Relaxed structures from a DFT study of these cases:
- an O vacancy with added F near the interface of SiO2 on the polar faces of 4H-SiC
- an O vacancy near the interface of SiO2 on the polar faces of 4H-SiC

They can include metastable forms and reference structures, such as a clean host or a free molecule. Learned potentials proposed many of the starting structures, and made any amorphous part.

A periodic cell (C91FH8O62Si120, net moment 1 μB), relaxed in r2SCAN:
282
Lattice="11.0972 0 0 -0.4268 11.089 0 -0.8096 0.6209 25.9901" pbc="T T T"
C 4.055 4.632 0.501
C 4.923 1.635 0.647
C 3.171 7.623 0.625
C 7.96 1.035 0.728
C 0.969 5.298 0.721
C 6.154 6.858 0.693
C 8.268 9.024 0.685
C 10.847 0.107 0.758
C 1.882 2.378 0.753
C 10.011 3.049 0.781
C 7.031 3.885 0.768
C 9.179 6.062 0.815
C 0.18 8.284 0.795
C 5.302 9.814 0.776
C 2.315 10.555 0.751
Si 3.62 2.897 1.232
Si 2.752 5.851 1.165
Si 6.593 2.17 1.337
Si 5.735 5.125 1.285
Si 7.85 7.318 1.343
Si 4.877 8.082 1.327
Si 1.893 8.814 1.336
Si 7.031 10.317 1.264
Si 1.457 0.656 1.371
Si 0.603 3.576 1.377
Si 8.735 4.313 1.386
Si -0.228 6.581 1.429
Si 9.978 9.494 1.366
Si 4.03 11.039 1.355
Si 9.631 1.361 1.488
C 2.751 5.839 3.12
C 6.596 2.146 3.226
C 3.619 2.894 3.159
C 5.729 5.106 3.187
C 7.876 7.315 3.227
C 4.88 8.067 3.211
C 1.906 8.8 3.225
C 10 9.515 3.249
C 7.035 10.306 3.185
C 4.035 11.031 3.235
C 1.469 0.663 3.252
C 9.603 1.383 3.323
C 0.62 3.604 3.256
C 8.736 4.35 3.258
C -0.22 6.567 3.282
Si 5.311 3.381 3.835
Si 2.342 4.122 3.816
Si 7.439 5.589 3.847
Si 4.45 6.336 3.817
Si 1.498 7.067 3.845
Si 6.593 8.566 3.83
Si 6.172 0.424 3.853
Si 3.186 1.173 3.85
Si 0.212 1.89 3.913
Si 8.299 2.627 3.883
Si 10.446 4.838 3.885
Si 9.583 7.799 3.881
Si 3.608 9.302 3.858
Si 0.62 10.021 3.871
Si 8.728 10.745 3.89
C 6.174 0.412 5.747
C 5.317 3.375 5.737
C 2.347 4.12 5.729
C 7.446 5.59 5.739
C 4.458 6.337 5.722
C 1.498 7.068 5.742
C 6.594 8.559 5.731
C 3.189 1.167 5.754
C 0.206 1.891 5.788
C 8.301 2.625 5.764
C 10.447 4.844 5.764
C 9.589 7.801 5.764
C 3.612 9.298 5.754
C 0.626 10.024 5.767
C 8.729 10.749 5.772
Si 1.487 0.663 6.398
Si 9.584 1.389 6.38
Si 6.59 2.132 6.373
Si 3.618 2.888 6.381
Si 0.644 3.623 6.377
Si 8.732 4.355 6.367
Si 5.734 5.105 6.356
Si 2.768 5.839 6.378
Si -0.211 6.573 6.367
Si 7.869 7.321 6.358
Si 4.89 8.061 6.366
Si 1.913 8.793 6.385
Si 10.016 9.526 6.392
Si 7.02 10.272 6.39
Si 4.042 11.021 6.385
C 8.738 4.353 8.245
C 5.734 5.107 8.241
C -0.204 6.577 8.243
C 7.87 7.325 8.234
C 1.488 0.665 8.289
C 9.585 1.387 8.253
C 6.588 2.123 8.257
C 3.621 2.882 8.282
C 0.652 3.624 8.256
C 2.768 5.838 8.277
C 4.895 8.059 8.263
C 1.916 8.793 8.277
C 10.021 9.53 8.276
C 7.022 10.274 8.282
C 4.043 11.016 8.283
Si 10.047 3.102 8.848
Si 7 3.855 8.837
Si 9.172 6.108 8.825
Si 7.882 0.914 8.91
Si 4.89 1.648 8.937
Si 1.918 2.397 8.922
Si 4.042 4.605 8.918
Si 1.062 5.342 8.909
Si 6.172 6.826 8.889
Si 3.198 7.561 8.917
Si 0.208 8.296 8.899
Si 8.307 9.039 8.896
Si 5.316 9.778 8.92
Si 2.341 10.519 8.915
Si -0.656 11.261 8.904
C 10.06 3.09 10.71
C 6.994 3.847 10.689
C 9.175 6.112 10.674
C 7.886 0.917 10.82
C 1.918 2.406 10.829
C 4.049 4.606 10.828
C 1.065 5.338 10.82
C 6.177 6.823 10.789
C 3.204 7.563 10.825
C 0.208 8.29 10.791
C 8.312 9.035 10.787
C 5.319 9.777 10.827
C 2.339 10.521 10.806
C -0.658 11.269 10.796
C 4.888 1.647 10.869
Si 8.743 4.35 11.107
Si 1.482 0.672 11.41
Si 9.595 1.419 11.449
Si 6.614 2.163 11.448
Si 5.781 5.088 11.402
Si -0.243 6.555 11.399
Si 7.896 7.291 11.388
Si 1.91 8.795 11.425
Si 10.027 9.536 11.395
Si 7.038 10.266 11.425
Si 3.61 2.9 11.504
Si 0.614 3.618 11.455
Si 2.777 5.84 11.463
Si 4.913 8.052 11.472
Si 4.034 10.995 11.485
C 8.75 4.334 12.833
C 1.487 0.675 13.266
C 5.827 5.073 13.291
C -0.267 6.526 13.301
C 7.918 7.26 13.282
C 1.896 8.796 13.303
C 10.035 9.55 13.264
C 7.048 10.258 13.301
C 9.591 1.442 13.426
C 6.629 2.175 13.38
C 0.573 3.622 13.407
C 2.797 5.857 13.372
C 4.934 8.044 13.421
C 4.038 10.982 13.421
C 3.591 2.923 13.47
Si 7.649 5.431 13.81
Si 9.614 7.806 13.846
Si 6.214 0.412 13.925
Si 8.367 2.87 13.881
Si 10.208 4.787 13.857
Si 1.435 7.072 13.907
Si 0.632 10.044 13.891
Si 8.746 10.761 13.928
Si 3.168 1.153 13.969
Si 0.228 1.872 13.986
Si 5.355 3.406 13.985
Si 4.568 6.288 13.957
Si 6.683 8.513 13.961
Si 3.575 9.213 14.045
Si 2.248 4.198 14.052
C 8.733 4.395 15.159
H 1.271 7.155 15.353
O 6.29 0.38 15.536
O 9.563 7.93 15.476
O 0.68 10.226 15.536
O 2.934 1.07 15.599
O 0.4 1.671 15.65
O 5.494 3.602 15.628
O 4.8 6.132 15.591
O 7.016 8.537 15.592
O 8.752 10.496 15.56
O 1.961 4.509 15.662
O 3.357 8.949 15.665
Si 8.511 8.986 16.137
Si 1.509 0.57 16.223
H 8.719 4.438 16.247
Si 5.153 4.875 16.579
H 10.156 1.8 16.97
Si 6.258 0.489 17.114
Si 2.354 5.159 17.105
O 2.456 6.775 17.116
Si 3.1 8.272 17.133
O 3.816 4.556 17.431
F 4.712 0.469 17.502
O 7.048 1.816 17.565
O 8.815 8.907 17.698
O 1.606 0.449 17.823
O 9.701 1.494 17.764
O 6.191 5.225 17.766
O 4.567 8.208 17.808
O 6.385 10.233 17.803
O 2.097 9.139 18.061
O 1.432 4.618 18.32
Si 8.401 2.154 18.421
O 8.577 3.761 18.595
Si 5.676 9.025 18.638
O 8.981 6.444 18.698
Si 8.451 7.958 18.946
Si 1.505 10.374 18.931
O 6.833 7.994 19.081
Si 4.486 2.543 19.198
O 2.866 2.612 19.402
Si 5.791 5.251 19.388
Si 8.63 5.09 19.53
Si 1.779 3.758 19.669
H 4.855 6.321 19.715
O 0.115 10.063 19.693
O 8.147 1.417 19.827
O 5.169 3.846 19.88
O 4.978 9.68 19.921
O 5.053 1.272 20.052
O 2.576 10.743 20.101
O 0.413 3.06 20.186
O 7.188 5.366 20.199
O 9.113 8.585 20.265
Si 4.135 10.905 20.539
O 9.706 4.889 20.709
Si -0.977 9.716 20.831
O 2.345 4.721 20.869
Si 8.674 1.168 21.32
Si -0.58 3.639 21.336
O 9.258 10.99 21.331
O 9.499 2.485 21.777
O 1.017 6.743 21.773
O -0.232 9.07 22.114
O 4.515 10.841 22.114
Si 1.606 5.29 22.192
O 7.368 0.967 22.266
O 0.368 4.255 22.521
Si 0.172 7.674 22.787
Si 5.615 11.561 23.066
O 9.942 6.828 23.22
O 2.51 5.537 23.512
O 5.232 1.581 23.887
O 8.832 4.46 24.095
O 1.125 7.93 24.077
O 4.066 3.7 24.211
O 9.793 2.042 24.326
O 5.07 5.981 24.307
O 3.934 8.177 24.262
O 6.681 8.226 24.276
O 2.398 10.117 24.33
O 8.68 10.397 24.323
O 6.113 10.604 24.258
O -0.007 11.215 24.334
O 2.609 1.579 24.363
Si 9.583 5.88 24.472
Si 3.66 5.18 24.602
Si 4.055 2.211 24.759
Si 5.318 7.503 24.814
Si 2.443 8.563 24.768
Si 7.296 9.668 24.818
Si 1.495 11.31 24.898
Si 9.629 11.625 24.885
Si 8.807 3.122 25.042
O 7.466 2.122 25.319
O -0.098 5.662 25.281
O 8.539 6.756 25.358
H 0.993 3.011 25.648
H 6.256 4.496 25.663
H -0.647 8.857 25.69
H 4.462 10.446 25.674

A periodic cell (C91FH8O62Si120, charge +1), relaxed in r2SCAN:
282
Lattice="11.0972 0 0 -0.4268 11.089 0 -0.8096 0.6209 25.9901" pbc="T T T"
C 4.063 4.633 0.509
C 3.176 7.626 0.628
C 7.961 1.039 0.727
C 4.924 1.636 0.653
C 0.974 5.301 0.722
C 6.156 6.861 0.7
C 8.269 9.031 0.677
C 10.851 0.111 0.757
C 1.885 2.381 0.756
C 10.013 3.052 0.78
C 7.033 3.887 0.774
C 9.182 6.065 0.815
C 0.181 8.287 0.796
C 5.307 9.817 0.771
C 2.317 10.557 0.75
Si 3.623 2.898 1.236
Si 2.756 5.853 1.165
Si 6.594 2.173 1.339
Si 5.739 5.128 1.293
Si 7.852 7.323 1.34
Si 4.88 8.086 1.328
Si 1.894 8.816 1.336
Si 7.034 10.321 1.262
Si 1.459 0.659 1.371
Si 0.605 3.579 1.377
Si 8.736 4.315 1.387
Si -0.226 6.584 1.429
Si 9.979 9.498 1.363
Si 4.032 11.041 1.355
Si 9.632 1.364 1.487
C 2.749 5.841 3.123
C 6.593 2.147 3.23
C 3.616 2.897 3.163
C 5.727 5.109 3.193
C 7.874 7.319 3.227
C 4.877 8.071 3.214
C 1.902 8.803 3.227
C 9.996 9.518 3.249
C 7.032 10.309 3.185
C 4.032 11.032 3.237
C 1.466 0.666 3.254
C 9.6 1.386 3.324
C 0.617 3.607 3.259
C 8.734 4.353 3.261
C -0.223 6.569 3.285
Si 3.182 1.175 3.85
Si 5.308 3.383 3.836
Si 2.338 4.124 3.816
Si 7.437 5.592 3.847
Si 4.446 6.339 3.816
Si 1.494 7.07 3.845
Si 6.59 8.569 3.829
Si 6.168 0.426 3.852
Si 0.208 1.893 3.913
Si 8.296 2.629 3.883
Si 10.443 4.842 3.886
Si 9.58 7.802 3.88
Si 3.603 9.304 3.858
Si 0.615 10.024 3.87
Si 8.724 10.748 3.889
C 6.165 0.413 5.75
C 5.309 3.376 5.741
C 2.338 4.123 5.733
C 7.439 5.592 5.743
C 4.45 6.34 5.725
C 1.489 7.071 5.746
C 6.586 8.562 5.733
C 3.179 1.169 5.757
C 0.197 1.894 5.792
C 8.293 2.627 5.768
C 10.44 4.847 5.769
C 9.581 7.805 5.767
C 3.602 9.3 5.757
C 0.617 10.027 5.771
C 8.72 10.752 5.775
Si 1.477 0.665 6.398
Si 9.575 1.392 6.38
Si 6.582 2.134 6.37
Si 3.608 2.889 6.379
Si 0.636 3.626 6.377
Si 8.724 4.357 6.366
Si 5.725 5.107 6.352
Si 2.758 5.841 6.376
Si -0.22 6.577 6.367
Si 7.861 7.324 6.355
Si 4.879 8.063 6.362
Si 1.901 8.796 6.385
Si 10.007 9.53 6.392
Si 7.011 10.274 6.387
Si 4.031 11.023 6.382
C 5.721 5.108 8.241
C 7.857 7.329 8.237
C 1.472 0.668 8.296
C 9.572 1.388 8.261
C 6.576 2.123 8.259
C 3.607 2.883 8.285
C 0.638 3.625 8.262
C 8.727 4.353 8.25
C 2.753 5.839 8.28
C -0.217 6.582 8.251
C 4.879 8.06 8.264
C 1.898 8.796 8.284
C 10.006 9.536 8.284
C 7.009 10.276 8.286
C 4.027 11.018 8.286
Si 6.987 3.856 8.832
Si 9.158 6.109 8.822
Si 7.869 0.915 8.909
Si 4.876 1.65 8.932
Si 1.904 2.399 8.924
Si 10.034 3.103 8.851
Si 4.027 4.606 8.912
Si 1.047 5.344 8.908
Si 6.157 6.827 8.879
Si 3.179 7.564 8.912
Si 0.188 8.303 8.905
Si 8.293 9.042 8.893
Si 5.301 9.78 8.911
Si 2.325 10.522 8.915
Si -0.669 11.265 8.908
C 10.044 3.09 10.722
C 6.979 3.845 10.688
C 9.157 6.112 10.675
C 7.871 0.916 10.832
C 1.9 2.407 10.839
C 4.029 4.607 10.826
C 1.042 5.34 10.825
C 6.157 6.824 10.782
C 3.178 7.566 10.824
C 0.177 8.302 10.814
C 8.292 9.038 10.796
C 5.299 9.778 10.823
C 2.318 10.524 10.813
C -0.675 11.274 10.816
C 4.873 1.648 10.867
Si 8.724 4.35 11.104
Si 1.467 0.677 11.423
Si 6.596 2.164 11.442
Si 5.762 5.086 11.386
Si -0.265 6.557 11.397
Si 7.875 7.288 11.372
Si 1.886 8.8 11.427
Si 9.995 9.553 11.409
Si 7.012 10.264 11.415
Si 9.577 1.422 11.452
Si 3.594 2.9 11.5
Si 0.597 3.619 11.464
Si 2.754 5.84 11.455
Si 4.888 8.052 11.45
Si 4.014 10.998 11.472
C 8.733 4.333 12.832
C 1.47 0.677 13.29
C 5.807 5.071 13.27
C -0.293 6.533 13.305
C 7.897 7.257 13.274
C 1.862 8.798 13.309
C 9.984 9.579 13.328
C 7.006 10.246 13.315
C 6.61 2.17 13.381
C 0.554 3.623 13.431
C 2.77 5.854 13.364
C 4.902 8.041 13.395
C 4.016 10.977 13.409
C 9.567 1.45 13.49
C 3.576 2.917 13.469
Si 7.622 5.428 13.799
Si 9.585 7.807 13.825
Si 6.165 0.415 13.912
Si 8.337 2.889 13.897
Si 10.184 4.791 13.864
Si 4.539 6.284 13.921
Si 1.414 7.068 13.911
Si 6.64 8.478 13.934
Si 0.615 10.052 13.916
Si 8.669 10.789 13.909
Si 3.164 1.149 13.974
Si 0.229 1.877 14.032
Si 5.338 3.405 13.971
Si 3.551 9.21 14.03
Si 2.243 4.192 14.056
C 8.699 4.416 15.159
H 1.252 7.137 15.36
O 4.787 6.152 15.547
O 9.559 7.977 15.463
O 2.993 1.01 15.612
O 5.511 3.607 15.604
O 6.965 8.431 15.591
O 3.34 8.947 15.646
O 0.645 10.222 15.566
O 5.811 11.441 15.551
O 0.459 1.667 15.694
O 2.016 4.474 15.677
O 8.355 10.543 15.763
Si 1.565 0.545 16.246
H 8.67 4.456 16.245
Si 8.43 8.848 16.181
Si 5.199 4.908 16.52
Si 6.941 11.259 16.651
Si 2.43 5.133 17.109
O 2.485 6.751 17.098
Si 3.127 8.241 17.104
O 7.823 1.593 17.201
H -0.398 1.874 17.367
O 3.91 4.586 17.434
O 6.327 5.325 17.6
O 4.625 8.191 17.72
O 8.84 8.86 17.708
O 6.477 10.193 17.746
O 1.281 11.502 17.842
O 2.138 9.091 18.058
O 10.246 1.549 18.157
O 1.51 4.585 18.324
Si 8.775 2.129 18.426
O 8.78 3.751 18.478
Si 5.744 8.964 18.564
O 9.11 6.428 18.681
Si 1.535 10.31 18.942
O 6.878 7.904 19.012
Si 8.5 7.897 18.969
Si 5.975 5.093 19.202
O 5.618 3.517 19.303
O 3.063 2.713 19.399
Si 8.794 5.041 19.471
O 5.079 1.03 19.648
Si 1.896 3.783 19.692
H 4.911 5.956 19.708
O 0.126 10.016 19.674
O 8.197 1.471 19.777
Si 4.564 2.519 19.945
O 5.054 9.552 19.877
O 7.318 5.263 20.088
O 2.609 10.621 20.128
O 0.583 3.02 20.238
O 9.117 8.562 20.28
Si 4.196 10.784 20.446
O 9.847 4.842 20.659
Si -0.964 9.699 20.831
O 2.429 4.778 20.876
Si 8.707 1.187 21.289
Si -0.457 3.605 21.344
O 9.247 10.974 21.282
F 4.539 2.741 21.512
O 9.594 2.462 21.743
O 1.041 6.752 21.782
O 4.587 10.912 22.002
O -0.224 9.069 22.118
O 7.385 1.046 22.221
Si 1.664 5.316 22.207
O 0.451 4.251 22.534
Si 0.185 7.673 22.798
Si 5.646 11.591 23.034
O 9.956 6.82 23.215
O 2.555 5.563 23.526
O 5.235 1.528 23.925
O 8.848 4.457 24.086
O 1.133 7.937 24.085
O 4.098 3.697 24.226
O 6.153 10.582 24.169
O 9.79 2.039 24.317
O 5.097 5.979 24.321
O 3.947 8.178 24.265
O 6.697 8.215 24.286
O 2.41 10.122 24.327
O 8.703 10.39 24.319
O 0.002 11.222 24.329
O 2.613 1.586 24.364
Si 9.593 5.877 24.474
Si 3.691 5.176 24.62
Si 4.062 2.206 24.765
Si 5.33 7.504 24.824
Si 2.456 8.568 24.773
Si 7.312 9.665 24.804
Si 1.504 11.315 24.897
Si 9.639 11.627 24.884
Si 8.811 3.122 25.041
O 7.468 2.124 25.317
O -0.088 5.664 25.281
O 8.548 6.751 25.359
H 0.997 3.015 25.651
H 6.258 4.499 25.669
H -0.645 8.859 25.691
H 4.469 10.452 25.667

A periodic cell (C91FH8O62Si120, charge +1), relaxed in r2SCAN:
282
Lattice="11.0972 0 0 -0.4268 11.089 0 -0.8096 0.6209 25.9901" pbc="T T T"
C 4.065 4.645 0.506
C 4.934 1.645 0.636
C 3.176 7.638 0.628
C 7.961 1.052 0.729
C 0.973 5.313 0.722
C 6.16 6.874 0.699
C 8.275 9.041 0.692
C 2.319 10.57 0.75
C 10.851 0.123 0.758
C 1.887 2.393 0.753
C 10.013 3.064 0.779
C 7.034 3.901 0.775
C 9.182 6.077 0.815
C 0.183 8.3 0.797
C 5.306 9.827 0.776
Si 3.627 2.908 1.226
Si 2.755 5.864 1.164
Si 6.596 2.186 1.34
Si 5.741 5.141 1.293
Si 7.854 7.334 1.347
Si 4.88 8.097 1.33
Si 1.896 8.829 1.336
Si 7.034 10.333 1.264
Si 1.46 0.672 1.371
Si 0.606 3.59 1.375
Si 8.738 4.328 1.388
Si -0.225 6.597 1.429
Si 9.983 9.511 1.369
Si 4.034 11.053 1.352
Si 9.633 1.376 1.487
C 2.749 5.854 3.122
C 6.593 2.161 3.23
C 3.619 2.908 3.158
C 5.728 5.122 3.193
C 7.875 7.331 3.232
C 4.878 8.083 3.215
C 1.903 8.816 3.227
C 7.033 10.322 3.187
C 4.033 11.046 3.235
C 1.467 0.679 3.254
C 9.6 1.398 3.325
C 0.617 3.619 3.257
C 8.735 4.366 3.261
C -0.223 6.582 3.285
C 9.998 9.532 3.254
Si 3.183 1.189 3.849
Si 5.308 3.396 3.835
Si 2.339 4.136 3.814
Si 7.437 5.605 3.849
Si 4.447 6.351 3.817
Si 1.495 7.083 3.845
Si 6.59 8.582 3.831
Si 6.169 0.439 3.853
Si 0.209 1.906 3.913
Si 8.297 2.642 3.883
Si 10.444 4.854 3.886
Si 9.581 7.815 3.882
Si 3.604 9.317 3.858
Si 0.617 10.037 3.873
Si 8.725 10.761 3.891
C 5.309 3.39 5.74
C 2.339 4.136 5.731
C 7.439 5.605 5.744
C 4.45 6.353 5.725
C 1.49 7.084 5.746
C 6.587 8.575 5.734
C 6.166 0.427 5.75
C 3.18 1.183 5.757
C 0.197 1.908 5.792
C 8.294 2.641 5.768
C 10.441 4.861 5.77
C 9.582 7.818 5.769
C 3.603 9.314 5.757
C 0.618 10.041 5.772
C 8.721 10.765 5.776
Si 1.478 0.679 6.399
Si 9.576 1.406 6.381
Si 6.582 2.147 6.371
Si 3.608 2.903 6.38
Si 0.636 3.639 6.377
Si 8.725 4.371 6.367
Si 5.725 5.12 6.354
Si 2.759 5.854 6.376
Si -0.219 6.59 6.369
Si 7.862 7.337 6.356
Si 4.879 8.077 6.364
Si 1.902 8.809 6.386
Si 10.008 9.543 6.393
Si 7.011 10.288 6.388
Si 4.032 11.037 6.383
C 5.721 5.122 8.242
C 7.858 7.342 8.237
C 1.473 0.683 8.297
C 9.573 1.403 8.261
C 6.576 2.138 8.26
C 3.607 2.897 8.286
C 0.639 3.639 8.263
C 8.727 4.367 8.251
C 2.753 5.853 8.281
C -0.217 6.596 8.253
C 4.879 8.074 8.264
C 1.899 8.81 8.285
C 10.007 9.549 8.284
C 7.009 10.29 8.287
C 4.028 11.033 8.286
Si 6.988 3.87 8.833
Si 9.158 6.124 8.824
Si 7.869 0.929 8.909
Si 4.876 1.664 8.932
Si 1.904 2.414 8.925
Si 10.034 3.117 8.852
Si 4.027 4.62 8.914
Si 1.048 5.358 8.911
Si 6.157 6.842 8.88
Si 3.18 7.577 8.914
Si 0.189 8.317 8.906
Si 8.294 9.056 8.893
Si 5.301 9.794 8.912
Si 2.325 10.536 8.916
Si -0.669 11.279 8.909
C 10.044 3.104 10.723
C 6.979 3.862 10.688
C 9.158 6.127 10.677
C 7.87 0.931 10.831
C 1.9 2.422 10.841
C 4.029 4.622 10.828
C 1.043 5.354 10.828
C 6.158 6.84 10.783
C 3.178 7.58 10.827
C 0.178 8.316 10.815
C 8.292 9.052 10.795
C 5.299 9.793 10.824
C 2.318 10.538 10.813
C -0.676 11.289 10.815
C 4.872 1.664 10.868
Si 8.725 4.365 11.106
Si 1.466 0.691 11.422
Si 6.596 2.18 11.441
Si 5.762 5.103 11.388
Si -0.264 6.572 11.401
Si 7.875 7.303 11.374
Si 1.887 8.814 11.43
Si 9.995 9.567 11.409
Si 7.013 10.278 11.414
Si 9.577 1.437 11.452
Si 3.594 2.915 11.503
Si 0.598 3.634 11.467
Si 2.755 5.854 11.461
Si 4.888 8.066 11.454
Si 4.014 11.012 11.472
C 8.733 4.349 12.833
C 1.468 0.691 13.288
C 5.807 5.09 13.271
C -0.292 6.549 13.309
C 7.897 7.273 13.275
C 1.863 8.813 13.311
C 9.983 9.593 13.327
C 7.007 10.261 13.311
C 6.61 2.187 13.376
C 0.554 3.638 13.433
C 2.771 5.869 13.373
C 4.902 8.056 13.401
C 4.016 10.992 13.407
C 9.567 1.465 13.488
C 3.575 2.934 13.476
Si 7.622 5.444 13.801
Si 9.585 7.823 13.828
Si 6.166 0.433 13.905
Si 8.337 2.905 13.897
Si 10.184 4.807 13.867
Si 4.541 6.299 13.933
Si 1.415 7.085 13.917
Si 6.641 8.495 13.935
Si 0.613 10.066 13.915
Si 8.67 10.804 13.909
Si 3.163 1.162 13.972
Si 0.228 1.89 14.03
Si 5.34 3.423 13.971
Si 3.551 9.227 14.034
Si 2.24 4.208 14.065
C 8.699 4.431 15.161
H 1.254 7.156 15.367
O 6.247 0.375 15.539
O 9.557 7.995 15.465
O 2.983 1.014 15.604
O 5.533 3.638 15.597
O 4.791 6.165 15.563
O 6.963 8.451 15.592
O 0.636 10.231 15.566
O 0.455 1.677 15.693
O 1.998 4.496 15.686
O 3.338 8.962 15.651
O 8.361 10.561 15.758
Si 1.56 0.552 16.245
H 8.669 4.47 16.247
Si 8.428 8.866 16.184
Si 5.196 4.915 16.532
Si 6.949 11.294 16.639
Si 2.418 5.149 17.12
O 2.506 6.764 17.11
Si 3.137 8.261 17.113
O 7.848 1.623 17.183
H -0.409 1.911 17.323
O 3.894 4.569 17.43
F 4.789 1.889 17.683
O 6.29 5.297 17.657
O 4.634 8.234 17.73
O 8.832 8.87 17.712
O 6.49 10.235 17.739
O 1.285 11.507 17.839
O 10.268 1.613 18.144
O 2.145 9.102 18.073
Si 8.784 2.148 18.426
O 1.511 4.616 18.351
O 8.73 3.765 18.518
Si 5.739 9.03 18.572
O 9.059 6.44 18.7
Si 1.543 10.326 18.949
Si 8.482 7.923 18.982
O 6.862 7.968 19.046
Si 4.541 2.378 19.165
Si 5.904 5.153 19.269
O 2.973 2.643 19.376
O 5.441 3.633 19.536
Si 8.739 5.061 19.504
Si 1.875 3.767 19.703
H 4.89 6.108 19.704
O 0.135 10.027 19.675
O 8.21 1.442 19.756
O 5.045 9.677 19.849
O 5.068 1.192 20.096
O 7.268 5.295 20.128
O 2.612 10.665 20.132
O 0.536 3.043 20.242
O 9.124 8.577 20.286
Si 4.173 10.82 20.566
O 9.799 4.863 20.689
Si -0.95 9.707 20.835
O 2.434 4.723 20.907
Si 8.696 1.171 21.281
O 9.273 10.988 21.291
Si -0.5 3.619 21.354
O 9.544 2.474 21.742
O 1.04 6.734 21.777
O -0.204 9.068 22.113
O 4.584 10.731 22.123
O 7.374 0.966 22.2
Si 1.652 5.296 22.214
O 0.422 4.25 22.544
Si 0.192 7.667 22.792
Si 5.644 11.553 23.051
O 9.954 6.83 23.212
O 2.539 5.56 23.535
O 5.214 1.582 23.808
O 8.836 4.473 24.089
O 1.138 7.933 24.08
O 4.099 3.715 24.211
O 9.771 2.048 24.317
O 5.093 5.999 24.316
O 3.942 8.193 24.267
O 6.681 8.259 24.275
O 2.397 10.129 24.327
O 8.707 10.396 24.324
O 6.159 10.659 24.277
O 0.001 11.249 24.327
O 2.622 1.595 24.357
Si 9.584 5.893 24.473
Si 3.69 5.192 24.619
Si 4.074 2.218 24.74
Si 5.327 7.524 24.822
Si 2.451 8.576 24.773
Si 7.316 9.685 24.828
Si 1.502 11.329 24.896
Si 9.636 11.64 24.885
Si 8.799 3.137 25.042
O 7.445 2.152 25.318
O -0.097 5.678 25.282
O 8.537 6.769 25.356
H 0.995 3.024 25.647
H 6.259 4.513 25.67
H -0.645 8.876 25.692
H 4.465 10.457 25.673
